DFT results

MnCoNa2O4 (space group Imma) was studied in r²SCAN, where its calculated E_gap equals 0.45 eV.
YNa3Br6 (space group P21/c) was studied in HSE, where its calculated E_gap equals 5.54 eV.
Within HSE, HfCeO4 (space group P-4m2) is found to have a calculated E_gap of 3.71 eV.
Within r²SCAN, CaLaSn (space group P63/mmc) (no spin) is found to have a calculated E_gap of 0.00 eV.
Within GW (G₀W₀@HSE06), K9(CN2)4(N3) (space group P-1) (start: HSE06) is found to have a calculated E_gap of 5.77 eV.
Within HSE, IrPbLiF6 (space group I-4) is found to have a calculated E_gap of 3.96 eV.
CaRbSb (space group P4/nmm) was studied in r2SCANh, where its calculated E_gap equals 2.46 eV.
Within r²SCAN, BiAgNa2 (space group P63/mmc) is found to have a calculated E_gap of 0.00 eV.